Calculated properties

We ran r²SCAN on the cubic BiAuPd2 (100) surface in Fm-3m (terminated by half a layer of AuBi over 2 Pd) and found that its work function is 4.43 eV.
When the tetragonal Zn12Sc (100) surface in I4/mmm (terminated by half a layer of Zn over Zn and 4 Zn) is calculated with r²SCAN, the work function is 4.39 eV.
When the tetragonal Cu6BaAs2 (100) surface in P4/mmm (terminated by Cu3As2 over BaCu3) is calculated with r²SCAN, the work function is 5.26 eV.
We ran r²SCAN on the orthorhombic RhY3Si2 (101) surface in Pnma (terminated by Y over Y and YSi2) and found that its work function is 2.96 eV.
When the (101) surface of YbOs2Si2 in I4/mmm (ending in half a plane of Yb over Os) is calculated with r²SCAN, the work function is 3.81 eV.
We ran r²SCAN on the tetragonal Ag3HfSc4 (101) surface in P4/mmm (terminated by Ag over Sc and Ag) and found that its work function is 3.79 eV.
We ran r²SCAN on the cubic RhNi4Nb (111) surface in F-43m (terminated by 3 Ni over Nb) and found that its work function is 4.85 eV.
We ran r²SCAN on the tetragonal Ba3Si4 (100) surface in P4_2/mnm (terminated by half a layer of Ba over Si) (remark: The ionisation energy lies outside the usual range, so it may be wrong) and found that its work function is 1.61 eV.
We ran r²SCAN on the C15 Pt2Ca (100) surface (terminated by half a layer of Ca over 2 Pt) and found that its work function is 3.49 eV.
When the (110) surface of Sc5Al in Cmmm (ending in Sc over Sc and Al) is calculated with r²SCAN, the work function is 2.92 eV.
When the B1 thorium monoantimonide (111) surface (terminated by half a layer of Th over Sb) is calculated with r2SCAN+rVV10, the work function is 2.74 eV.
When the hexagonal Ga2PdMg3Y3 (10-10) surface in P-62m (terminated by half a layer of Mg over Ga) is calculated with r²SCAN, the work function is 3.78 eV.
We ran r²SCAN on the (100) surface of TiW in Fd-3m (ending in TiW over TiW) and found that its work function is 3.68 eV.
When the rhombohedral CrV3Nb2 (0001) surface in R-3m (terminated by 3 V over Nb) is calculated with r²SCAN, the work function is 4.49 eV.
When the (010) surface of Y11Ni4In9 in Cmmm (ending in 2 In over 2 In) is calculated with r²SCAN, the work function is 4.19 eV.
When the monoclinic V12O29 (401) surface in C2/m (terminated by O (out of VO) over O, V (out of VO) and O) is calculated with r²SCAN, the work function is 6.54 eV.
When the (010) surface of LaAgAs2 in Pbcm (ending in half a plane of La over 4 As) is calculated with r²SCAN, the work function is 2.43 eV.
When the (01-12) surface of Cu2CoSn3S8 in R-3m (ending in half a plane of Cu over S) is calculated with r²SCAN, the work function is 5.00 eV.
When the hexagonal Au2Th (10-10) surface in P6/mmm (terminated by Au over Th) is calculated with r²SCAN, the work function is 4.55 eV.
We ran r²SCAN on the bct triiron boride (110) surface (terminated by Fe over Fe and FeB) and found that its work function is 4.23 eV.
We ran r²SCAN on the (100) surface of YbPd in Pm-3m (ending in Yb over Pd) and found that its work function is 3.18 eV.
We ran r²SCAN on the hexagonal Al5InSr3Ba2 (10-11) surface in P-6m2 (terminated by half a layer of Sr over Al (out of BaAl) and Al) and found that its work function is 2.48 eV.
We ran r²SCAN on the (001) surface of RhAu2Zn3 in P4/mmm (ending in Zn over Rh) and found that its work function is 3.62 eV.
When the (100) surface of Mg3Ru2 in P4132 (ending in Mg over Ru) is calculated with r²SCAN, the work function is 3.84 eV.
We ran r2SCAN+rVV10 on the tellurium-I (10-11) surface (terminated by Te over Te and Te) and found that its work function is 4.80 eV. Measurements on Te (P3121) find a work function of 4.7 eV (polycrystal, preferred literature value).
When the Heusler TiCo2Si (100) surface (terminated by TiSi over 2 Co) is calculated with r²SCAN, the work function is 3.69 eV.
When the (100) surface of Co2VSi in Fm-3m (ending in 2 Co over VSi) is calculated with r²SCAN, the work function is 4.36 eV.
We ran r²SCAN on the tetragonal NiBi2O6 (100) surface in P4_2/mnm (terminated by 3 O over Bi2Ni) and found that its work function is 6.76 eV.
When the tetragonal Pd2CaSi2 (103) surface in I4/mmm (terminated by Pd over Si) is calculated with r²SCAN, the work function is 3.90 eV.
We ran r²SCAN on the tetragonal Ta3ZrC4 (001) surface in I4/mmm (terminated by Ta2C2 over ZrTaC2) and found that its work function is 3.60 eV.
When the tetragonal In5Y4La (100) surface in P4/mmm (terminated by 2 In (out of 5 In) over LaY4) is calculated with r²SCAN, the work function is 3.77 eV.
We ran r²SCAN on the tetragonal NiGdSb2 (001) surface in P4/nmm (terminated by Gd over Sb) and found that its work function is 2.67 eV.